DFT results

Task: estimate the SevenNet-l3i5 (machine-learned potential) result for CoGe (cobalt monogermanide) (space group Pm3̄m).
Answer: volume 12.3 Å3/atom